Simulation summary

formula; symmetry; case; functional; remark; result
gas-phase ligand-exchange reaction SnHCl + SiH4 → SnH2 + SiH3Cl; -; -; PBE0-D3(BJ)//ωB97X-D3(BJ); not checked against measurements; enthalpy of the singlet transition state relative to the separated reactants at 298 K 53.4 kJ/mol
a-InGaZnO (In:Ga:Zn = 1:3:2); -; "O atom (bonded to 1 In, 1 Ga and 2 Zn; 3.49 Å from the defect) at interstitial H (charge -1; as H on metal; nearest metals Zn at 1.8 Å, In at 2.0 Å, Zn at 2.0 Å, Ga at 3.1 Å and Zn at 3.6 Å)"; HSE06 on r²SCAN geometries; "such values missed their lab check; a learned potential made the glass; usually not the lowest form at this charge; includes a lasting rearrangement of the glass"; ¹⁷O quadrupolar coupling constant C_Q 3.42 MHz
gas-phase dissociative ionization e⁻ + TiH(iPr)3 → TiH(iPr)2⁺ + iPr + 2 e⁻; -; -; B2GP-PLYP-D3(BJ)//ωB97X-D3(BJ); not checked against measurements; thermochemical reaction threshold ΔE(0 K) 7.92 eV
InGaZnO₄; No. 10; technetium on the gallium site, Ga and Zn ordered in rows, charge +1, spin 3/2, about Cs symmetry, nucleus: Zn with 4 O at 1.96 to 2.02 Å, 3.41 Å from the atom with the most spin, mean of 2 alike; PBEsol on HSE06 geometries; the isotropic part lacks core polarization; "isotropic hyperfine coupling constant of ⁶⁷Zn 7.49 MHz; axial hyperfine parameter b(⁶⁷Zn) (where A∥ = a + 2b) 0.37 MHz"
Si(100)-(2×1):H,OH (one of each per dimer, OH at the same end of every dimer in a row); -; band of the Si-O stretch of OH bonded to Si (one mode per cell) at the reacting site after the step O-H* + O-MoO2Cl* → (O)2MoO2* + HCl (earlier: MoO2Cl2 binds at O-H and loses Cl as HCl), 1.2 nm² surface cell; DFT-PBEsol; the product may have lower forms; average length of the bonds undergoing the stretching vibration 1.682 Å
second transition state in the aqueous cleavage of the Si-O bond of Si(OH)2F-OH by HF2⁻ with NH4⁺; -; "3 further explicit waters, etchant at 1 mol/L, its parts already together, associative path; at this point: H transfer"; B3LYP-D4/C-PCM; -; "silicon–oxygen separation along the bond to the leaving group 1.709 Å; imaginary frequency (absolute value) 555 1/cm"
adsorbate-free InP(110); -; reaction H2O → OH* + H* (dissociative adsorption), 1.47 nm² supercell; transition-state theory on ωB97M-V//r²SCAN+rVV10; r2SCAN+rVV10 missed its lab check on barriers; "log rate (base 10, s⁻¹ per free site) with the gas at 1 Torr as the initial state, at 200 °C -3.6; log rate (base 10, s⁻¹ per free site) with the gas at 1 Torr as the initial state, at 300 °C -2.5; log rate (base 10, s⁻¹ per free site) with the gas at 1 Torr as the initial state, at 400 °C -1.8; log10 of the rate coefficient in s⁻¹ for crossing the barrier out of the adsorbed state at 100 °C -6.5; log10 of the rate coefficient in s⁻¹ for crossing the barrier out of the adsorbed state at 200 °C -2.4; log10 of the rate coefficient in s⁻¹ for crossing the barrier out of the adsorbed state at 300 °C 0.2"
La2O3(0001) (hexagonal, hydroxylated, 10.0 OH/nm²); -; "surface O atom (bonded to H and 2 La, and to Ta of the adsorbate; 0.1 Å above the adsorbate-free surface's top heavy atom) beside the adsorbed product of the step O-Ta(NtBu)(NEt2)2* + H2O → O-Ta(NtBu)(NEt2)(OH)* + HNEt2 (earlier: Ta(NtBu)(NEt2)3 binds at O-H and loses NEt2 as HNEt2), θ = 0.83 nm⁻²"; r²SCAN on r²SCAN+rVV10 geometries; "one of several forms of this termination; the surface is metastable, as it has a lower form; the product may have lower forms; a little less sure, as it converged slowly"; Bader charge on O in the core-hole state, including the charge of the hole -1.04 e
amorphous Ta40W35Si25 with one W atom replaced by Sb; -; averaged over the different sites; DFT-r2SCAN; a learned potential made the glass; "atoms-in-molecules (AIM) charge on Sb -0.56 e; atomic volume of Sb from Bader analysis 20.2 Å³; on-site magnetic moment of Sb 0 μB; d_min(Sb–X), X = any neighbouring atom 2.60 Å"
Si2Cl6 on hydroxylated m-HfO2(-111) (2.3 terminal OH, 2.3 bridging OH, 2.3 H2O per nm²); -; coverage 0.76 per nm², reacted: split into Si2Cl4 (on O) and 2 × Cl (on Hf), 2 Si-Cl bonds opened; RPBE-D3//r²SCAN+rVV10; "not checked against measurements; other products may be lower"; energy of reactive adsorption from the gas phase, negative for exothermic adsorption -1.95 eV
aqueous conversion of [CeF2(OH)(H2O)5]⁺ (dodecahedral, singlet) to [CeF2(OH)(H2O)4]⁺ (capped trigonal prismatic, singlet); -; balancing H2O in the liquid state; ωB97M-V/SMD//B3LYP-D4 with no outer waters; not checked against measurements; standard-state Gibbs free energy change (25 °C) -0.5 kJ/mol
shorted capacitor of wurtzite Al0.67Sc0.33N (0001) on Pt(111) and under Ti(0001); -; 8 cation planes thick, ordered alloy with zigzag chains of the rarer cation, fcc Pt and hcp Ti strained to fit the film, single domain, polarized away from the top interface, at the interface that the polarization points away from; r²SCAN+rVV10; "not checked against measurements; an electrode reconstructed; an interface reacted"; "d(outermost film cations–first electrode plane) 2.42 Å; corrugation of the electrode plane nearest the film 1.72 Å; areal charge density σ of the nearer electrode half from Bader analysis 18.71 e/nm²; mean N Bader charge (outermost N sites of the film) -1.82 e; maximum N–cation rumpling at the film's termination (positive for N outward) 3.18 Å"
glassy Ga2O3; -; "O atom (bonded to 3 Ga; 2.85 Å from the defect) at an O vacancy (charge +2; the missing O was bonded to 3 Ga; nearest metals Ga at 2.0 Å, Ga at 2.2 Å, Ga at 2.6 Å, Ga at 3.1 Å and Ga at 3.4 Å)"; DFT-r2SCAN; "such values missed their lab check; a learned potential made the glass"; "¹⁷O quadrupolar coupling constant C_Q 4.85 MHz; EFG asymmetry parameter η 0.67"
clean molybdenum (110) surface; -; ordered monolayer of C6H6O (R-OH → RO* + ½ H2, R = phenyl), coverage 4.09 molecules nm⁻², 2 per surface cell; optB88-vdW on rev-vdW-DF2 geometries; "not checked against measurements; a ring has leant over, and binds through its carbons"; reaction energy per molecule relative to the uncoated surface and gas-phase molecules (negative = favorable) -2.11 eV
Ge–Si bond cleavage in Ge(SiH3)(OH)2-SiH3 (a cluster model of SiGe) by OH⁻ in aqueous solution; -; explicit solvation by 4 further H2O, 1 mol dm⁻³ etchant, by an associative mechanism; LC-ωPBE-D3(BJ)/SMD//B3LYP-D4; this method missed its lab check; ΔG_PC relative to isolated reactants (T = 25 °C) -9.2 kJ/mol
zinc blende ZnO with Li on 16.7% of the cation sites and Ga on 16.7% of the cation sites; -; stress-free, one quasi-random Zn32Li8Ga8O48 cell; DFT-r2SCAN; not checked against measurements; relative energy with respect to the wurtzite phase -1.4 meV per formula unit
a-InGaZnO (In:Ga:Zn = 1:3:6); -; "O atom (bonded to 4 Zn; 3.29 Å from the defect) at an O vacancy (charge 0; the missing O was bonded to 1 Ga and 3 Zn; nearest metals Zn at 1.7 Å, Zn at 1.7 Å, Zn at 1.9 Å, Ga at 2.1 Å and Ga at 3.3 Å)"; LAK on r²SCAN geometries; "such values missed their lab check; a learned potential made the glass"; ¹⁷O quadrupolar coupling constant C_Q 3.26 MHz
W_Al at the Al3Sc(111)//Ti(0001) CSL interface; -; Γ = 1/0.87 atoms/nm², 1:4 interface supercell, twisted by 0°, Ti lattice strained -1.6% and -1.6%; DFT-r2SCAN; "not checked against measurements; an idealized interface, with no sites tried inside the Ti; the conductor would break within itself first"; surface segregation energy (bulk Al3Sc substitutional site → Ti fracture face, negative if segregation is favored) 2.54 eV
Ni3Si; Pm-3m; Zr_Ni, rich limits from the elemental reference phases or the onset of spontaneous vacancy formation, neglecting secondary compound phases; RPBE on r²SCAN geometries; not checked against measurements; "dissolution energy of Zr from bulk Zr (Ni-rich) 0.77 eV; dissolution energy of Zr from bulk Zr (Si-rich) 0.20 eV"
bare Pt(111) surface; -; "surface Pt atom (bonded to 9 Pt, and to Ti of the adsorbate; level with the adsorbate-free surface's top heavy atom; one of 2 alike) beside the adsorbed product of the step TiCl3* → TiCl2* + Cl* (earlier: TiCl4 dissociates at its bond to Cl), θ = 0.94 nm⁻²"; PBEsol ΔSCF on r²SCAN+rVV10 geometries; "its lab check passed, but had no case like this; the program warned about the relaxation's electronic state; the product may have lower forms"; "Pt 4f7/2 core-level binding energy (CLBE, Fermi-level reference, aligned to one measured peak) 70.73 eV; ΔBE(Pt 4f7/2) vs. the substrate peak -0.34 eV"
polar orthorhombic (Pca21) Hf0.5Zr0.5O2 with Ga on 12.5% of the cation sites and compensating vacancies on 3.12% of the O sites; -; clamped to the polar phase's (111) plane at -2% biaxial strain, in its own lowest orientation, one quasi-random Hf14Zr14Ga4O62 cell; r²SCAN+rVV10; the best-oriented polar phase is strongly distorted; "effective coordination of O atoms 3.2; average bond distance of O to its bonded neighbors 2.092 Å"
GeTe; R3m; polar rhombohedral structure, in biaxial tension in (10-10), equal strains in the plane, free along its normal; DFT-PBEsol; "not checked against measurements; in r2SCAN an instability sets in before the peak"; "ideal biaxial tensile strength σ_id (first peak in true stress) 4.83 GPa; biaxial engineering strain ε_peak corresponding to the peak stress 16 %"
dimer-reconstructed Si0.5Ge0.5(100) bearing OH on Si and H on Ge in all dimers, in an alternating left-right pattern along the row; -; I atom (bonded to Si of the surface) of reacted SiH2I2 (split into H2ISi (on Ge) and I (on Si)), θ = 0.82 nm⁻²; PBEsol ΔSCF on r²SCAN+rVV10 geometries; "not checked against measurements; one random arrangement of the alloy; other products may be lower"; I 3d5/2 XPS chemical shift referenced to the I atom bonded to Si in the free SiH2I2 molecule -2.46 eV
ordered Hf0.5Zr0.5O2; Pc; Al_Hf–N_O center, polar orthorhombic phase, Hf and Zr in alternate (001) planes, charge +3, spin 1/2, on the O site with 2 Hf and 1 Zr at a mean 2.11 Å, about C1 symmetry, nucleus: O with 1 Al at 1.89 Å, 1 Hf at 2.15 Å and 2 Zr at 2.23 to 2.28 Å, 2.61 Å from the atom with the most spin; DFT-HSE06; -; "¹⁷O isotropic hyperfine coupling constant -0.82 MHz; A_dip(¹⁷O) (A∥ = A_iso + 2A_dip) -1.97 MHz; eQV_zz/h at the ¹⁷O nucleus -1.85 MHz; EFG asymmetry parameter η 0.54; integrated spin magnetization in the atom's Voronoi volume 0.010 electrons; p-orbital spin population in the atom's PAW sphere 0.007 electrons"